## BaP2Ti (P4/nmm)
r2SCAN meta-GGA results
computed band gap E_g: 0.0 eV

## B2BiSe6 (P-1)
r²SCAN+rVV10 results
computed band gap E_g: 0.8 eV

## As2Ba3InLiO5Sc2 (I-4m2)
r2SCAN meta-GGA results
computed band gap E_g: 1.6 eV

## AsRh (P21/c), no spin
r²SCAN+rVV10 results
computed band gap E_g: 0.0 eV
observed: AsRh (B31, Pnma): band gap = 0 eV (a metal, no gap)

## Cu2Hg2Se5Sn (P4/mmm)
r²SCAN+rVV10 results
computed band gap E_g: 0.0 eV

## Dy2MoO5 (C2/m)
HSE06 hybrid DFT results
remark: 4f levels left out
computed band gap E_g: 1.2 eV

## Cs3InSn3Zn (P21/m)
HSE06 hybrid DFT results
computed band gap E_g: 0.7 eV

## GaSi3 (Pmna)
r2SCAN meta-GGA results
computed band gap E_g: 0.0 eV

## Cs2NiO3 (Cmcm)
HSE06 hybrid DFT results
computed band gap E_g: 1.8 eV

## KBaTaReO6 (F-43m)
HSE06 hybrid DFT results
computed band gap E_g: 1.0 eV

## Ag2Bi4Se7 (R-3m)
r²SCAN+D4 results
computed band gap E_g: 0.0 eV

## Mn2Sb4Zn3 (R3m)
r²SCAN+rVV10 results
computed band gap E_g: 0.0 eV

## GdO4Ru (Pca21)
HSE06 hybrid DFT results
computed band gap E_g: 2.6 eV

## Al2HfTe5 (C2/m)
r²SCAN+rVV10 results
remark: without spin-orbit coupling
computed band gap E_g: 0.3 eV

## Cs2S (P63/mmc)
HSE06 hybrid DFT results
computed band gap E_g: 3.0 eV

## Br6Cl6Cr3Cs3GeRb (R-3m)
HSE06 hybrid DFT results
computed band gap E_g: 1.6 eV